Calculated properties

r2SCAN with spin–orbit coupling + Boltzmann transport with a constant relaxation time predicts that Au2InGa2 (P63/mmc) (r2SCAN structure) (remark: the same calculation in r2SCAN missed its lab check on Hall coefficients for a constant mean free path) has an ordinary low-field Hall coefficient R_H for B ∥ a at 295 K (negative for electrons) of -0.105 ×10⁻¹⁰ m³/C, a low-field ordinary Hall coeff. (295 K, B ∥ c, n-type negative) of 1.93 ×10⁻¹⁰ m³/C and a directionally averaged low-field Hall coefficient R_0 at T = 295 K of 0.574 ×10⁻¹⁰ m³/C. PBEsol ΔSCF on r2SCAN+rVV10 geometries predicts that a C atom (in C7H5CoO2; bonded to O and Co) of reacted CoCp(CO)2 (inserted into a surface Si-Si bond) on F–Si(100)(2×1) with one Si–F bond per dimer atom (θ = 0.85 nm⁻²) (remark: not checked against measurements; other products may be lower; less sure, as electrons probably drifted into a level that the hole pulls down) has a core-level C 1s binding-energy shift (relative to C bonded to O and Co in gaseous CoCp(CO)2) of -0.61 eV.